Q: What does LDA give for rhombohedral Zn3Cd3MgSe7 (#160)?
A: The heat of formation is -0.63 eV atom⁻¹.

Task: estimate the PBEsol result for trigonal HfSiGe2 (#156).
Answer: heat of formation 0.28 eV atom⁻¹

Task: estimate the PBE result for CsRbNaScF6 (P4/nmm).
Answer: heat of formation -3.32 eV atom⁻¹

Task: estimate the r2SCAN result for monoclinic Pb4SSeTe2 (#10) (remark: doubtful: it includes the strain energy of another functional's geometry).
Answer: heat of formation -0.58 eV atom⁻¹

Task: estimate the LDA result for tetragonal Al8Mn4Zr (#139) (remark: doubtful: it includes the strain energy of another functional's geometry).
Answer: heat of formation -0.35 eV atom⁻¹

Task: estimate the rev-vdW-DF2 result for trigonal ZrHf2S3Se3 (#156).
Answer: heat of formation -1.54 eV atom⁻¹

Q: What does r2SCAN give for cubic ScInCs2H6 (#225) (remark: doubtful: it includes the strain energy of another functional's geometry)?
A: The heat of formation is -0.21 eV atom⁻¹.

Q: What does rev-vdW-DF2 give for tetragonal InLiO2 (#123)?
A: The heat of formation is -1.52 eV atom⁻¹.

Task: estimate the SevenNet-l3i5+D3(BJ) (machine-learned potential) result for HgCdSe2 (P63mc).
Answer: heat of formation -0.36 eV atom⁻¹

Task: estimate the PBE result for monoclinic Rb3NaH4 (#5).
Answer: heat of formation -0.13 eV atom⁻¹

Q: What does PBE give for orthorhombic BiAgAsI (#26)?
A: The heat of formation is 0.14 eV atom⁻¹.

Q: What does PET-OMat-S (machine-learned potential) give for trigonal GeHfCSn (#156)?
A: The heat of formation is 0.40 eV atom⁻¹.

Task: estimate the r2SCAN result for Al4PSb3 (Pmm2).
Answer: heat of formation -0.33 eV atom⁻¹

Q: What does LDA give for rhombohedral LuLiO2 (#166)?
A: The heat of formation is -3.16 eV atom⁻¹.

Task: estimate the PET-OMat-S (machine-learned potential) result for WSiC2 (P3m1).
Answer: heat of formation 0.21 eV atom⁻¹

Q: What does r2SCAN give for trigonal Cd2NF (#164)?
A: The heat of formation is -0.54 eV atom⁻¹.